r2SCAN + spin-orbit coupling run on orthorhombic La₂O₂(CO₃) in Ama2, No. 40, electron carriers finished: Seebeck coefficient at 600 K and a carrier concentration of 1e+18 cm⁻³ = -694 uV/K, Seebeck coefficient at 600 K and a carrier concentration of 1e+19 cm⁻³ = -496 uV/K, Seebeck coefficient at 600 K and a carrier concentration of 1e+20 cm⁻³ = -300 uV/K, Seebeck coefficient at 600 K and a carrier concentration of 1e+21 cm⁻³ = -116 uV/K